Calculated properties

Sr2ScSbO6 (C2/m) / DFT (PBEsol) / electron band mass 0.59 mₑ
LiZrNO (P-6m2) / DFT (r2SCAN) / electron band mass 0.51 mₑ
RbAgMgCl4 (I4mm) / DFT (PBEsol) / electron band mass 0.52 mₑ
Cs2GeCl5I (I4mm) / DFT (r2SCAN) / electron band mass 0.55 mₑ